Computed values

At the PBEsol level, Ti2PdNiSi4 (space group Pm) (+3.6% strain along [001], no Poisson relaxation) shows an average nearest-neighbor distance of 2.425 Å, a distance from silicon to the closest atom in its first coordination shell of 2.400 Å and a longest Si bond length in the first coordination shell of 3.046 Å.